First-principles data

Q: What does RPBE give for Ag cluster with 4 atoms on Cu(111) (unreacted with the surface) (remark: the same calculation in r2SCAN+rVV10 missed its lab check)?
A: The energy of the heaped or upright form less the flat-lying form is 0.35 eV.

Task: estimate the ωB97M-V/SMD//B3LYP-D4 with 12 explicit outer waters result for the aqueous equilibrium [Co(H2O2)(O2)(H2O)4]⁺ + HO2⁻ ⇌ [Co(HO2)(H2O2)(O2)(H2O)3] + H2O (ligand, in any protonation state: peroxide) (remark: this method missed its lab check; the method's mean absolute error on like measurements is 1.8 log units; a ligand is largely a radical, so the oxidation state is only formal).
Answer: log stability constant (log₁₀ K) at 25 °C 1.9 and standard-state reaction Gibbs free energy (25 °C) -10.6 kJ/mol

Task: estimate the HSE06 on r2SCAN geometries result for an O atom (bonded to 1 In and 3 Zn; 3.93 Å from the defect) at interstitial H (charge -1; as H on metal; nearest metals In at 1.8 Å, Ga at 2.7 Å, Ga at 2.7 Å, Zn at 2.8 Å and Zn at 2.9 Å) in amorphous In-Ga-Zn oxide (In:Ga:Zn = 1:3:2) (remark: such values missed their lab check; a learned potential made the glass; usually not the lowest form at this charge).
Answer: ¹⁷O quadrupole coupling C_Q (eQV_zz/h) -2.47 MHz

Q: What does HSE06 (relaxed in HSE06) give for N_O in amorphous In-Ga oxide (In:Ga = 1:2) (at an O site originally bonded to Ga at 1.82 Å, In at 2.10 Å, In at 2.21 Å) (remark: a learned potential made the glass; not checked against measurements, and a related check on crystals missed; the RPA puts such levels lower in energy; one site in one model)?
A: The E<sub>c</sub> − ε(+/−) is 1.24 eV.

Q: What does PBE0-D3(BJ)//ωB97X-D3(BJ) (ωB97X-V for some structures) give for the reactant complex of the gas-phase oxidative addition Ru(PhEt) + CH3OH → RuH(CH3O)(PhEt) (triplet; PhEt: ethylbenzene) (remark: not checked against measurements)?
A: The H(298 K) − ΣH(free reactants, 298 K) is -56.0 kJ/mol.

Task: estimate the rev-vdW-DF2 result for MoF on Mo(321).
Answer: adsorbate net charge from Bader charge analysis -0.19 e, adsorption-induced work function change at a coverage of one adsorbate per 1.11 nm² 0.47 eV and highest adsorbate normal-mode frequency (harmonic approximation) 606 cm⁻¹

Q: What does PBEsol give for antipolar Pbca-ZrO<sub>2</sub> with 6.25% of the host cations replaced by yttrium and 1.56% of the oxygen sites left vacant to compensate (clamped to the polar phase's (111) plane at +1% biaxial strain, in its own lowest orientation, one quasi-random Zr30Y2O63 cell) (remark: not checked against measurements)?
A: The shortest edge length of the pseudo-cubic unit cell is 5.066 Å, the b<sub>pc</sub> (a<sub>pc</sub> ≤ b<sub>pc</sub> ≤ c<sub>pc</sub>) is 5.120 Å and the largest pseudocubic lattice parameter is 5.275 Å.

Task: estimate the r2SCAN-D4//ωB97X-D3(BJ) result for the gas-phase dissociative electron attachment e⁻ + GaCl2(NMe2) → GaCl2⁻ + NMe2 (remark: not checked against measurements).
Answer: thermodynamic threshold (T = 0 K) -0.05 eV

Q: What does harmonic transition-state theory on rev-vdW-DF2 give for the reaction Mo(N(CH3)2)4* → Mo(CH3NCH2)(N(CH3)2)3* + H* on Si-terminated tetragonal MoSi2(112) (remark: this method missed its lab check on barriers)?
A: The log10 of the rate constant of the forward reaction in s⁻¹ at 200 °C is 1.5, the log10 of the rate constant of the forward reaction in s⁻¹ at 300 °C is 3.5, the log10 of the rate constant of the forward reaction in s⁻¹ at 400 °C is 5.0, the log10(k<sub>rev</sub>/s⁻¹) at 300 °C, per site at unit coverages is -9.0 and the reactive sticking coefficient at 300 °C (log10) is -2.0.

Q: What does ωB97M-V//ωB97X-D3(BJ) give for the gas-phase reaction MoH2Cp2 + cyclo[OSiH2OSiH2OSiH2] → MoH(OSiH2OSiH2OSiH3)Cp2 (second reactant: a molecular model of a siloxane ring of three Si; surface modeled: silica)?
A: The Eckart tunneling correction factor for the highest transition state at 100 °C is 1.1, the Eckart tunneling correction factor for the highest transition state at 200 °C is 1.1, the Eckart tunneling correction factor for the highest transition state at 300 °C is 1.1 and the Eckart tunneling correction factor for the highest transition state at 400 °C is 1.

Q: What does PBE0-D3(BJ)//ωB97X-D3(BJ) give for the dissociative attachment of a free electron to WF<sub>2</sub>Cl (gas phase, products WF<sub>2</sub>⁻ and Cl) (remark: not checked against measurements; a ground state's spin is unsure)?
A: The thermodynamic threshold (T = 0 K) is 3.16 eV.

Task: estimate the ωB97M-V//ωB97X-D3(BJ) result for the gas-phase dissociation SnH3Ph⁻ → SnH2Ph⁻ + H (remark: not checked against measurements; the ion is at best metastable).
Answer: dissociation energy (T = 0 K) 0.88 eV

Task: estimate the HSE06-D3(BJ)//r2SCAN+rVV10 result for the reaction O-H* + SiCl4 → O-SiCl3* + HCl on a-Al<sub>2</sub>O<sub>3</sub> (7.2 OH/nm²) (1.11 nm² cell) (remark: not checked against measurements; one patch of a glass that a learned potential made; other bonds change too; the slab has a lower form).
Answer: energy change of reaction from isolated reactants to adsorbed products -1.69 eV, reaction energy from the separated reactants to the separated products -1.22 eV and product desorption energy 0.47 eV

Q: What does optB88-vdW//rev-vdW-DF2 give for Rh(CO)4 adsorbed on Rh(111) precovered with 4.0 O per nm² (1.01 nm² cell) (remark: the same calculation in rev-vdW-DF2 missed its lab check on clean surfaces; a ligand is bound by another atom than usual; the layer rearranges into a higher form than its reference, and a lower one may exist; the search may have missed a lower arrangement of the layer)?
A: The formation energy referenced to solid Rh and gas-phase CH<sub>4</sub>, H<sub>2</sub>O and H<sub>2</sub> is 4.90 eV and the adsorption energy difference from the bare surface (positive if weaker) is 0.56 eV.

Q: What does HSE06 give for N on O's site next to Sn on Ga's site in InGaZnO4 [P2/m] (Ga and Zn ordered in rows, charge +1, spin 1/2, on the O site with 2 Ga and 2 Zn at a mean 2.03 Å, about C1 symmetry, nucleus: In with 6 O at 2.13 to 2.25 Å, 3.31 Å from the atom with the most spin)?
A: The ¹¹⁵In nuclear quadrupole coupling constant is 161 MHz, the nuclear quadrupole coupling asymmetry η is 0.88, the spin-up minus spin-down electron count in the atom's Voronoi cell is -0.002 electrons, the atomic s spin population ρ<sub>s</sub> (PAW sphere) is -0.001 electrons and the l = 1 component of the spin population in the atom's PAW sphere is -0.001 electrons.

Task: estimate the PBEsol result for the (31-41) twin boundary in WC-type TaN (remark: not checked against measurements).
Answer: work of separation (W<sub>sep</sub>) 3.54 J/m²

Task: estimate the optB88-vdW//rev-vdW-DF2 result for the breakup of surface-bound CH<sub>3</sub>NC(CH<sub>3</sub>)N into an adsorbed CH<sub>3</sub>CNCH<sub>3</sub> fragment and one nitrogen adatom on the scandium/silicon-terminated (010) face of ScSi (c the shortest axis, b the longest) (remark: not checked against measurements; the program warned about an electronic state).
Answer: reaction energy E<sub>rxn</sub>, non-interacting separate adsorbates 0.59 eV

Q: What does rev-vdW-DF2 give for SiH<sub>3</sub>OC(CF<sub>3</sub>)(CHC(CF<sub>3</sub>)(O))(a) → SiH<sub>2</sub>OC(CF<sub>3</sub>)(CHC(CF<sub>3</sub>)(O))(a) + H(a) on iridium(211) (remark: it probably has a faster way to split; the saddle is mainly another motion than the bond's breaking)?
A: The Si-H bond length in the transition state (breaking bond) is 1.50 Å, the magnitude of the imaginary frequency at the transition state in the rigid-slab approximation is 47 cm⁻¹, the Bader charge on the adsorbate in the transition state (net) is -0.59 e and the zero-point energy correction to the forward activation energy is -0.01 eV.

Q: What does r2SCAN+rVV10 give for interstitial N in α-GeSe [Pnma]?
A: The minimum N–Ge interatomic distance in charge state +1 is 1.88 Å, the minimum N–Se interatomic distance in charge state -1 is 1.89 Å and the minimum N–Ge interatomic distance in charge state -3 is 1.86 Å.

Task: estimate the DD-PBE0 on HSE06 geometries result for a lanthanum substitutional on hafnium (LaHf) in baddeleyite-type hafnium dioxide (charge 0, spin 1/2, about C1 symmetry, nucleus: Hf with 7 O at 2.02 to 2.29 Å, 3.89 Å from the atom with the most spin) (remark: the isotropic part lacks core polarization).
Answer: Hf-177 isotropic HFCC 3.49 MHz and axial part (A∥ − A<sub>iso</sub>)/2 of the ¹⁷⁷Hf hyperfine tensor 3.20 MHz

Q: What does rev-vdW-DF2//r2SCAN+rVV10 give for the reaction HCl(g) → HCl(surface, split or whole) on Si(111), with one H on each top Si atom, after adsorbing 2.6 HCl per nm² (1.15 nm² cell) (remark: r2SCAN+rVV10 missed its lab check on metals; a rebuilt layer, which a real surface needn't reach)?
A: The mean ΔE<sub>rxn</sub> from zero up to this coverage is -0.55 eV and the coverage-averaged reaction energy, 1.7 nm⁻² → this coverage is -0.95 eV.

Task: estimate the r2SCAN+rVV10 result for polar orthorhombic (Pca21) Hf0.5Zr0.5O2 with Zn on 6.25% of the cation sites and compensating vacancies on 3.12% of the O sites (stress-free, one quasi-random Hf15Zr15Zn2O62 cell, uniform polarization reversal through the tetragonal structure) (remark: this method missed its lab check; real films switch at far lower fields).
Answer: intrinsic coercive field for forward switching, from the steepest slope of the energy path 10.6 MV/cm and intrinsic coercive field from the maximum slope of the switching path, backward 8.4 MV/cm

Task: estimate the rev-vdW-DF2 result for the reaction Ru(chd)(CO)3* → Ru(cyclo[CH2CHCHCHCHCH])(CO)3* + H* on Ru(0001) (chd: 1,3-cyclohexadiene) (remark: this method missed its lab check).
Answer: activation energy from the adsorbed reactant 0.54 eV and E<sub>TS</sub> relative to the gas-phase reactant -3.19 eV

Task: estimate the HSE06+rVV10 on r2SCAN+rVV10 geometries result for single Ir atom on suspended pristine single-layer 1H-MoS<sub>2</sub>, 6% biaxial tension applied (remark: not checked against measurements; a trap on the path costs more to leave).
Answer: out-of-plane migration barrier through the layer from the landing site 0.58 eV

Task: estimate the r2SCAN with half a core hole result for an O atom (neighbours Ga at 1.85 Å (which has 4 O), Ga at 1.87 Å (4 O), Zn at 1.99 Å (3 O); 2.55 Å from the defect) at an O vacancy (charge 0; the missing O was bonded to 1 In, 2 Ga and 1 Zn; nearest metals In at 1.4 Å, Ga at 1.8 Å, Zn at 2.5 Å, Ga at 2.5 Å and Ga at 3.5 Å) in amorphous In-Ga-Zn oxide (In:Ga:Zn = 1:2:1) (1 eV broadening, energy scale calibrated to ZnO's measured peak) (remark: such values missed their lab check; a learned potential made the glass).
Answer: oxygen K-edge XAS onset (0.25 Mb cross-section threshold) 532.58 eV, absorption-weighted mean photon energy ⟨E⟩ at the O K edge from 528 to 548 eV 538.93 eV, photon energy of the 1st of 2 absorption maxima at the oxygen K edge 536.4 eV and energy position of oxygen K-edge XANES peak 2 of 2 542.3 eV

Task: estimate the r2SCAN+rVV10 result for a free-standing wurtzite (P6_3mc) AlN(11-20) slab with 10 cation layers (with 3 H2O taken up on each face per 27 Å² cell) (remark: the same calculation in HSE06 missed its lab check; sensitive to the arrangement of H; the k-mesh can miss a band edge).
Answer: ionisation energy from the bulk band edge (mean of both faces) 6.20 eV

Task: estimate the optB88-vdW//r2SCAN+rVV10 result for Mo(CO)6 adsorbed on a full inhibitor layer of ethanethiol (bound by EtSH → C2H5S* + ½ H2; 6.1 per nm²) on pristine W(110) (1.48 nm² cell) (remark: not checked against measurements).
Answer: molecular adsorption energy, E(surface + molecule) − E(surface) − E(molecule) -0.44 eV

Task: estimate the CCSD(T)//ωB97X-D3(BJ) result for the gas-phase dissociative ionization e⁻ + MoMe3 → MoMe2 + CH3⁺ + 2 e⁻ (remark: not checked against measurements).
Answer: thermodynamic threshold (T = 0 K) 12.29 eV

Task: estimate the r2SCAN+rVV10 result for adsorbed OH on bare Al(111) (coverage 0.91 per nm², intact) (remark: some Bader basins are ill defined).
Answer: Q<sub>Bader</sub>(adsorbate), net -1.04 e

Task: estimate the r2SCAN+rVV10 result for the band of the bend of NH bonded to two Si (the highest in wavenumber of 3 such; one mode per cell) at the reacting site after the step N-H* + SiMe3Cl → N-SiMe2Cl* + CH4 on β-Si<sub>3</sub>N<sub>4</sub>(0001) covered with NH<sub>2</sub> (6.0 nm⁻²) and NH (6.0 nm⁻²) (1.5 nm² cell) (remark: not checked against measurements; the product may have lower forms).
Answer: IR band intensity per simulation cell (electric field along the surface normal) 89 km/mol

Q: What does PBEsol give for the ledge along [010] on the (100) surface terminated by the Al layer of RuAl (ruthenium aluminide) [Pm-3m, No. 221] (unreconstructed, one layer high, from the vicinal (401) surface with terraces 11.9 Å wide, lowest-energy edge termination in PBEsol at midway chemical potentials, whose least coordinated atom is Al with 6 neighbours, with 0.5 more Al atoms per period than the crystal and its terraces would have) (remark: the same calculation in r2SCAN+rVV10 missed its lab check)?
A: The formation energy per step period at the center of the chemical potential range bounded by the pure elements is 957 meV, the ledge energy per unit length at the centre of the chemical potential window set by the pure elements is 321.5 meV/Å, the E<sub>step</sub> per period (Ru-rich, μ_Ru = μ of pure Ru) is 1264 meV and the E<sub>step</sub> per period (Al-rich, μ_Al = μ of pure Al) is 650 meV.

Q: What does r2SCAN give for wz-AlN with a cation-site Y concentration of 16.7% ((0001) film at +3% biaxial strain, one quasi-random Al40Y8N48 cell, single domain) (remark: the same calculation in r2SCAN+rVV10 missed its lab check)?
A: The piezoelectric charge constant d<sub>33</sub>,f of a clamped film, perpendicular to the film plane is 9.44 pm/V.